First-principles data

crystal; symmetry; functional; arithmetic mean of the Voigt and Reuss shear moduli [GPa]; Young's modulus (Voigt–Reuss–Hill average) [GPa]; Poisson's ratio ν_H in the Hill approximation; longitudinal wave velocity of the polycrystalline aggregate [km/s]; polycrystalline transverse sound velocity [km/s]; elastic Debye temperature θ_D [K]
TiPt2; Cmcm, orthorhombic; MACE-MPA-0 (machine-learned potential); 63.17; 171.2; 0.355; 4.252; 2.015; 270.2